Compound, Symmetry, System, Functional, Result
cubic V2SiO4, "Fd-3m, #227", partner: Au(111), r2SCAN+rVV10, "adhesion energy per unit area on Au(111) calculated with r2SCAN+rVV10 2.07 J m-2; ratio of work of adhesion to work of cohesion for the interface with Au(111) (DFT, r2SCAN+rVV10) 0.87; interfacial energy γ with the gold (111) surface calculated using r2SCAN+rVV10 1.49 J m-2"
monoclinic PbSn3O8 (lead tin oxide), "P2/m, #10", partner: Au(111), r2SCAN+rVV10, adhesion energy per unit area on Au(111) calculated with r2SCAN+rVV10 1.05 J m-2
CuTaO3, C2/m, partner: Au(111), r2SCAN+rVV10, adhesion energy per unit area on Au(111) calculated with r2SCAN+rVV10 0.81 J m-2